Calculated properties

| formula | symmetry | system | functional | remark | conduction band minimum below the vacuum level [eV] |
|---|---|---|---|---|---|
| WSTe | No. 164 | two-dimensional crystal, 3-layer slab | r²SCAN | doubtful | 4.75 |